DFT results

When orthorhombic Ce<sub>3</sub>ReN<sub>6</sub> (No. 36) is calculated with r2SCAN, the mean Bader basin volume (Ce) is 17.3 Å³, the mean Bader basin volume (Re) is 13.0 Å³ and the mean Bader basin volume (N) is 14.8 Å³.

When monoclinic Pd<sub>5</sub>Sn<sub>7</sub> (No. 5) is calculated with r2SCAN, the mean Bader basin volume (Pd) is 19.8 Å³ and the mean Bader basin volume (Sn) is 22.5 Å³.

We ran r2SCAN on tetragonal Ca<sub>2</sub>MnPt<sub>3</sub>Ga<sub>4</sub> (No. 115) and found that its mean Bader basin volume (Ca) is 13.6 Å³, its mean Bader basin volume (Mn) is 14.8 Å³, its mean Bader basin volume (Pt) is 27.0 Å³ and its mean Bader basin volume (Ga) is 16.1 Å³.

We ran r2SCAN on MgHfCuAu (F-43m) and found that its mean Bader basin volume (Mg) is 5.6 Å³, its mean Bader basin volume (Hf) is 14.6 Å³, its mean Bader basin volume (Cu) is 19.4 Å³ and its mean Bader basin volume (Au) is 28.8 Å³.